Simulation summary

[DFT (PBEsol)] NbPtPd4 (Cmmm), neutral Nb vacancy, 36-atom cell, from the pure elements: defect formation energy = 2.99 eV
[hybrid DFT (HSE06)] Y₃Fe₂B₂N₃ (I4/mmm): theoretical bandgap energy = 0.00 eV
[DFT (PBEsol)] ordered Hf₀.₂₅Ti₀.₇₅ZrO (P3m1): bulk modulus B = 179 GPa
[HSEsol] SrAg₂GeS₄ (I222): theoretical bandgap energy = 1.33 eV [experiment: SrAg2GeS4 (tetragonal): band gap 1.73 eV]
[MACE-MPA-0 (machine-learned potential)] NiAg₂Cu₄ (R3m): VRH shear modulus G = 39.55 GPa, modulus of elasticity (Hill average) = 106.8 GPa, elastic stiffness constant C11 = 195.6 GPa, elastic stiffness constant C12 = 97.80 GPa, elastic stiffness constant C13 = 72.48 GPa, elastic stiffness constant C33 = 189.7 GPa
[r2SCAN+D4] ordered Cd₀.₂Zn₀.₈Te (Cm), (010) slab, 8.7 Å thick: theoretical bandgap energy = 2.23 eV
[r2SCAN+rVV10] Ac₂CoSnO₆ (C2/m) (remark: not the ground state): maximum local spin moment = 2.623 μB
[HSEsol] Ta₂Ge (Pnma), (100) slab, 13.6 Å thick (remark: doubtful: it includes the strain energy of another functional's geometry): E_surf = 3.42 J m-2
[hybrid DFT (HSE06)] Nb₄VGa₃ (I4/mcm), (101) slab, 11.1 Å thick: work function φ = 3.94 eV
[DFT-LDA] Ca₃AuAl₃Ge₂ (P31m): N(E) within ~0.4 eV of E_F = 0.218 states/eV per atom
[HSEsol] HfPo (P6₃/mmc), (101̄0) slab, 9.6 Å thick: N(E) within ~0.2 eV of E_F = 0.533 states/eV per atom
[hybrid DFT (HSE06)] CaNi₂Ga₂, film, in (100) orientation,, thickness ≈ 8 Å, Li substituted for the outermost Ca: N(E) within ~0.2 eV of E_F = 0.395 states/eV per atom
[vdW-DF-cx] Pd₆Sn₂Si (P6̄2m), (101̄0) slab, 6.0 Å thick (remark: doubtful: it includes the strain energy of another functional's geometry): E_surf = 1.56 J m-2
[hybrid DFT (HSE06)] MgZnGe3O8 (Cm), neutral Mg interstitial, 26-atom cell, from the pure elements (remark: doubtful: it includes the strain energy of another functional's geometry): defect formation energy = 1.00 eV
[MGGAC] PdAu₄In, film, in (100) orientation,, roughly 9 angstroms thick, using the ordered phase's crystallographic axes, outermost gold atoms replaced by nickel: net magnetization = 0.31 μB/atom
[hybrid DFT (HSE06)] ordered GaAs₀.₈₇₅Sb₀.₁₂₅ (Pm), Fe_Ga (site 3 of 8), 1-in-16 replacement (remark: doubtful: the moment doesn't fit the electron count, so bands are partly filled on this k-mesh): theoretical maximum gap around the Fermi energy = 0.596 eV, theoretical energy gap between occupied and unoccupied states = 0.000 eV, total spin moment per cell = 3.252 μB, maximum local spin moment = 3.384 μB